Calculated properties

HSE06 on r²SCAN geometries predicts that a Zn atom (bonded to 4 O; 2.54 Å from the defect) at interstitial H (charge -1; as a hydroxyl; nearest metals Zn at 2.5 Å, Zn at 2.5 Å, Zn at 2.7 Å, Zn at 3.2 Å and Zn at 3.6 Å) in low-density amorphous structure of InGaZnO4 at 5.53 grams per cubic centimetre (remark: such values missed their lab check; a learned potential made the glass; it may ionize in a larger cell; metals trap two of the electrons, and in HSE06 such forms are almost never as stable as charge +1; includes a lasting rearrangement of the glass) has an electric quadrupole interaction constant C_Q(⁶⁷Zn) of 23.0 MHz.